First-principles data

Task: estimate the PBEsol on HSE06 geometries result for La on Zr's site in HfZrO4 in Pc (polar orthorhombic phase, Hf and Zr in alternate (001) planes, charge +1, spin 1, about C1 symmetry, nucleus: Hf with 7 O at 2.02 to 2.27 Å, 8.31 Å from the atom with the most spin) (remark: a lower, rearranged state exists; the defect's images may have set the spin's place; the isotropic part lacks core polarization).
Answer: isotropic hyperfine coupling constant of ¹⁷⁷Hf 4.41 MHz and dipolar ¹⁷⁷Hf hyperfine coupling constant T (A∥ = a_iso + 2T) 2.60 MHz

Q: What does DD-PBE0 on HSE06 geometries give for Nb on Hf's site next to Y on Hf's site in monoclinic HfO2 in P21/c (charge -1, spin 1/2, about C1 symmetry, nucleus: Hf with 7 O at 2.06 to 2.25 Å, 3.44 Å from the atom with the most spin) (remark: hardly checked against measurements for such a metal; the isotropic part lacks core polarization)?
A: The isotropic hyperfine coupling constant of ¹⁷⁷Hf is 8.02 MHz and the dipolar ¹⁷⁷Hf hyperfine coupling constant T (A∥ = a_iso + 2T) is -0.17 MHz.